Computed values

Crystal  Space group  System  Functional  Remark  Isotropic ¹⁷⁷Hf hyperfine coupling a [MHz]  Axial ¹⁷⁷Hf hyperfine coupling b (A∥ = a + 2b) [MHz]
HfO2  Pca21  Ti on Hf's site next to Zr on Hf's site, charge -1, spin 1/2, about C1 symmetry, nucleus: Hf with 7 O at 2.05 to 2.29 Å, 3.37 Å from the atom with the most spin  PBEsol on HSE06 geometries  hardly checked against measurements for such a metal; the electron may be partly the host's own; the isotropic part lacks core polarization  8.02  -0.27